Simulation summary

HSE06 hybrid DFT gives F on O's site next to In on Hf's site in monoclinic HfO2 (space group P21/c) (charge -1, spin 1/2, on the O site with 3 Hf at a mean 2.08 Å, about C1 symmetry, nucleus: Hf with 7 O at 2.06 to 2.24 Å, 4.01 Å from the atom with the most spin) (remark: this charge is never the stable one) a spin density integrated over the atom's Voronoi cell of 0.015 electrons and a d-orbital spin population in the atom's PAW sphere of 0.013 electrons.